Simulation summary

Within DFT-PBEsol, the (010) surface of Sc2GeHfO7 (space group Cm, monoclinic) (8.8-Å-thick slab) is found to have an E_surf of 1.16 J m-2. Within DFT-PBE, the (010) surface of CoVSi (space group Pnma, orthorhombic) (5.3-Å-thick slab) is found to have an E_surf of 2.92 J m-2.